| compound | space group | case | method | remark | result |
|---|---|---|---|---|---|
| Hf1 O6 Sr1 Te1 | P-31c | - | r2SCAN | - | static dielectric constant ε0 10 |
| Ag3 O4 Ru1 | P4122 | - | r2SCAN | - | formation energy per atom -0.5 eV per atom |
| gamma-CaP2O6 | Cc | - | r2SCAN | - | powder SHG coefficient 0.10 pm/V; d_max for E(2ω) ∥ E(ω) 0.22 pm/V; Miller's ratio 0.030 pm/V |
| monoclinic SiAs | C2/m | - | r2SCAN+rVV10 | - | average on-site force constant of Si 218 N/m; average on-site force constant of As 166 N/m |
| Be1 O4 Zn3 | Pmn21 | - | r2SCAN | signs depend on the cell's orientation | electrooptic constant r33 -2.31 pm/V; electrooptic constant r13 1.40 pm/V; electrooptic constant r23 1.29 pm/V; electrooptic constant r42 1.12 pm/V; electrooptic constant r51 1.07 pm/V |
| Magnéli phase V5O9 | - | - | r2SCAN+U | - | √⟨u²⟩ per Cartesian component for V at 0 K 0.038 Å; √⟨u²⟩ per Cartesian component for O at 0 K 0.054 Å |
| Mg1 Te5 Zn4 | P3m1 | - | r2SCAN+rVV10 and r2SCAN | - | frequency ω of the strongest infrared-active mode 176 cm-1; band strength A of the most intense IR absorption 519 km/mol; ΣI_IR 1621 km/mol; highest LO frequency of the IR-active modes 304 cm-1 |
| Nb1 O6 Sc1 Sn1 | P42nm | at 300 K | r2SCAN | - | frequency ω at which the normalized cumulative κL reaches 50% 81 cm-1; frequency ω at which the normalized cumulative κL reaches 90% 205 cm-1 |